First-principles data

crystal	space group	method	result
Ag2NiGeS4	P1	r²SCAN	K0 65 GPa
Cs4La3NpS8	R-3m	r²SCAN+rVV10	effective mass of electrons in the (001) plane 0.57 m0; electron mass parallel to the c-axis 0.68 m0